Simulation summary

* AsBInSb in #25, +1% biaxial strain in the (001) plane: PBEsol volume 22.4 Å³ per atom